Calculated properties

1. zinc-blende AlAs (F-43m), C atom occupying an As lattice site adjacent to a Si atom occupying an Al lattice site, charge 0, C3v symmetry, local vibrational mode: the 2nd highest of 5 found about its light atoms, 2-fold degenerate: r²SCAN (remark: further local modes may be missing) harmonic vibrational wavenumber 557 cm⁻¹, harmonic wavenumber for a supercell of 64 lattice sites with single-k-point sampling 556 cm⁻¹, harmonic frequency with the defect's ²⁸Si replaced by ³⁰Si 556 cm⁻¹, harmonic frequency with ¹³C substituted for ¹²C at the defect C atom 539 cm⁻¹
2. corundum-type Ga2O3, N atom occupying an O lattice site, 1E20 defects/cm3 of charge +5, N shifted off its lattice site (interstitial-like, adjacent vacancy), phonon scattering by carriers not included: HSE06 (partly with r²SCAN force constants) + T-matrix and Boltzmann transport (remark: the same calculation in r2SCAN missed its lab check on dopants that give free carriers; the defect's scattering is probably a little low) mean defect-induced phonon scattering rate at 1.5 THz 26 ns⁻¹, mean defect-induced phonon scattering rate at 2 THz 100 ns⁻¹, mean defect-induced phonon scattering rate at 3 THz 430 ns⁻¹, mean defect-induced phonon scattering rate at 4 THz 270 ns⁻¹, mean defect-induced phonon scattering rate at 6 THz 270 ns⁻¹, mean defect-induced phonon scattering rate at 8 THz 290 ns⁻¹
3. initially clean asymmetric-dimer Si(100)-p(2×2) with HF added to a coverage of 6.8 × 10¹⁴ cm⁻², recoil ejection of H from the surface, hydrogen at a depth of 1.88 Å from the slab's highest atom, attached through 1 H–Si bond, recoiling perpendicularly outward, 0 K, 1.18 nm² cell: PBEsol on r²SCAN geometries (remark: the same calculation in r2SCAN missed its lab check on differences between elements' cohesive energies) E_removal (neutral H to infinite separation, unrelaxed) 3.52 eV
4. monoclinic ZrO2, Nb atom occupying a Zr lattice site adjacent to an O interstitial, charge -2, spin 1/2, about C1 symmetry, nucleus: Zr with 8 O at 2.08 to 2.52 Å, 3.39 Å from the atom with the most spin: DD-PBE0 on HSE06 geometries (remark: hardly checked against measurements for such a metal; the isotropic part is numerically unsure by about 3 MHz; the isotropic part lacks core polarization) ⁹¹Zr isotropic hyperfine coupling constant -12.6 MHz
5. low-density amorphous InGaZnO4 (5.24 g/cm³), In atom (neighbours O at 2.14, 2.15, 2.21, 2.21, 2.30 and 2.40 Å; nearest metal Ga at 3.14 Å; 4.56 Å from the defect) at an O vacancy holding one H (charge 0; as H on metal; the missing O was bonded to 2 Ga and 1 Zn; nearest metals Zn at 1.8 Å, Ga at 2.0 Å, Ga at 2.8 Å, Ga at 3.7 Å and Ga at 4.0 Å): HSE06 on r²SCAN geometries (remark: a learned potential made the glass; this form is never the stable one in HSE06) s contribution to the local spin moment in the PAW sphere 0.004 electrons, atomic p spin population (PAW sphere) 0.002 electrons, d-orbital spin population in the atom's PAW sphere 0.001 electrons
6. bare Ir(111), band of the antisymmetric B-F stretch of F bonded to B (one mode per cell) at the reacting site before the step F* + BF2* → BF3 (earlier: BF3 dissociates at its bond to F), 1.0 nm² cell: rev-vdW-DF2 (remark: such values missed their lab check in r2SCAN+rVV10) ω_harm 1259 cm⁻¹
7. Re atom inserted into amorphous WSi2, geometry-optimized from the largest cavities, site average: r²SCAN (remark: this method missed its lab check; a learned potential made the glass; other atoms move most in some hops; single hops understate the barrier to diffusion) lowest hopping barrier (single jump) 1.70 eV, saddle-point solution energy of the lowest-barrier hop vs. bulk Re 1.10 eV
8. amorphous Ga-Zn-O with Ga:Zn = 2:1, Zn atom (bonded to 4 O at 1.90 to 2.26 Å), quenched, defect-free, sample ID 4: r²SCAN with semicore states (remark: such values missed their lab check; a learned potential made the glass) ⁶⁷Zn quadrupole coupling constant (C_Q) 24.4 MHz